DFT results

Q: What does PBE0-D3(BJ)//ωB97X-D3(BJ) give for the abstraction reaction Ta(CH3O)5 + H → Ta(CH3O)4(HCHO) + H2 in the gas phase (remark: the same calculation in ωB97M-V missed its lab check on activation energies)?
A: The Δ‡H at 298 K (doublet PES, referenced to separated reactants) is 6.8 kJ/mol.

Q: What does PW6B95-D3(BJ)//ωB97X-D3(BJ) give for the vapor-phase conversion of HfCl4 to Hf((CH3)3CNH)Cl3 by protonolysis with (CH3)3CNH2 (byproduct HCl) (remark: the same calculation in ωB97M-V missed its lab check on activation energies; the saddle lies below the separated products)?
A: The enthalpy of activation at 298 K (singlet pathway, from separated reactants) is 51.8 kJ/mol.

Task: estimate the ωB97M-V//ωB97X-D3(BJ) (ωB97X-V for some structures) result for the gas-phase ligand exchange WH(O)F3 + SiH4 → WH2(O)F2 + SiH3F (remark: not checked against measurements; part of the path wasn't followed, so the barrier may be higher).
Answer: enthalpy of activation at 298 K (singlet pathway, from separated reactants) 68.7 kJ/mol

Q: What does ωB97M-V//ωB97X-D3(BJ) give for the homogeneous gas reaction in which WO2(CH3)Cl and Al(CH3)3 swap ligands to yield WO2(CH3)2 and Al(CH3)2Cl (remark: not checked against measurements; the saddle lies below the separated products)?
A: The enthalpy of activation at 298 K (singlet pathway, from separated reactants) is -57.2 kJ/mol.